{"compound": "monoclinic ZrO2", "space_group": "P21/c", "system": "N on O's site next to Ta on Zr's site, charge -1, spin 1/2, on the O site with 4 Zr at a mean 2.21 Å, about C1 symmetry, nucleus: Zr with 6 O at 2.08 to 2.29 Å and 1 N at 2.12 Å, 3.93 Å from the atom with the most spin", "method": "PBEsol on HSE06 geometries", "remark": "hardly checked against measurements for such a metal; the isotropic part lacks core polarization", "⁹¹Zr anisotropic hyperfine coupling constant b (A∥ = a + 2b) [MHz]": -1.30}
{"compound": "ordered Hf0.5Zr0.5O2", "space_group": "Pc, no. 7", "system": "aluminum–aluminum complex (Al_Zr–Al_Hf), polar orthorhombic phase, Hf and Zr in alternate (001) planes, charge -1, spin 1/2, about C1 symmetry, nucleus: Zr with 7 O at 2.01 to 2.40 Å, 2.4 Å from the atom with the most spin", "method": "r2SCAN on HSE06 geometries", "remark": "this charge is never the stable one; the isotropic part lacks core polarization; in a test radical the isotropic part was over 25% off the all-electron value", "⁹¹Zr anisotropic hyperfine coupling constant b (A∥ = a + 2b) [MHz]": -0.32}